At the HSE06 hybrid DFT level, a regular Si-Si bond with added F near the interface of SiO2 on Si(001) (0.2 Å into the amorphous SiO2 from interface 2) (remark: one site in one model; the passivant doesn't stay bonded at the defect; this method missed its lab check) shows a one third of the trace of the 29Si hyperfine tensor A, atom with the most spin, charge state 0 of -178.8 MHz.